Computed values

Task: estimate the r2SCAN+rVV10 result for orthorhombic BaCaMgAs2(011) (Cmc21).
Answer: surface energy 0.86 J/m²

Task: estimate the r2SCAN result for the (11-20) surface of ZrCo6Ge6 (P6/mmm) (no spin).
Answer: surface energy 1.75 J/m²

Task: estimate the r2SCAN result for the (110) surface of MgSiAsP (I212121).
Answer: surface energy 0.81 J/m²

Q: What does r2SCAN give for hexagonal potassium antimonide(0001) (P63/mmc)?
A: The surface energy is 0.21 J/m².

Task: estimate the r2SCAN result for hexagonal ThMnCo4(21-32) (P-6m2).
Answer: surface energy 1.97 J/m²

Q: What does r2SCAN give for the (101) surface of Ba3Ta5O15 (P4/mbm)?
A: The surface energy is 1.05 J/m².

Q: What does r2SCAN give for B2 TiZn(221)?
A: The surface energy is 2.21 J/m².

Q: What does r2SCAN give for orthorhombic Sc3Au4Zn2(100) (Amm2)?
A: The surface energy is 1.28 J/m².

Q: What does r2SCAN give for cubic Mg3InN(111) (Pm-3m)?
A: The surface energy is 1.03 J/m².

Task: estimate the r2SCAN result for the (211) surface of Be2GeSiP4 (I-4).
Answer: surface energy 1.28 J/m²

Q: What does r2SCAN+rVV10 give for cubic Sc4C3(100) (I-43d) (remark: may be polar)?
A: The surface energy is 2.35 J/m².

Task: estimate the r2SCAN result for hexagonal SrPt2B(11-20) (P6222).
Answer: surface energy 1.03 J/m²